First-principles data

Compound  Space group  System  Functional  WF [eV]
Co5Ta4 (100) surface  No. 139  12.0 Å slab  PBEsol  4.10
TaAsTe (100) surface  No. 71  3.6 Å slab  PBEsol  4.22
InRuSc  -  (10-10) film, slab thickness of about 11 Å, indexed in the ordered cell, In atoms nearest the surface replaced with Ge  HSE06  4.20
PtSbSe (110) surface  No. 31  9.6 Å slab  optB88-vdW  4.77
SnPd5Mg6 (001) surface  No. 71  13.3 Å slab  r2SCAN  4.05
orthorhombic Cu2GeSe3 (010) surface  No. 44  5.8 Å slab  LDA  4.97
ZnMg5 (10-10) surface  No. 155  4.6 Å slab  r2SCAN  3.56
Ti4SiC2Sb  P-6m2  (11-20) surface, 6.2 Å film  r2SCAN  3.53